Formula	Symmetry	System	Theory	Electron affinity [eV]	observed
ScY₂AlO₆	P6̄m2, #187	(112̄0) face, 5.3 Å film	r2SCAN+D3(BJ)	1.6	-
Zn₃SSeTe	P3m1, #156	(112̄0) face, 4.1 Å film	PBE0@PBE	2.6	-
MoSe2	-	sheet	PBEsol	3.8	-
zinc-blende Si₀.₅Ge₀.₅	-	(110) face, 11.8 Å film, hydrogen-capped	PW91+SOC	3.5	-
GaAlPSb	R3m, #160	(112̄0) face, 6.2 Å film	PBE	4.8	-
wurtzite HgSe	P63mc	(11-20) surface, 8.7 Å film	PBEsol	4.7	-
TiO₂-II	Pbcn, #60	(001) face, 9.8 Å film	PBEsol	4.4	TiO2 (phase not stated): electron affinity 3.9 eV
ZrMo₂O₈	-	2D sheet	PBEsol	5.6	-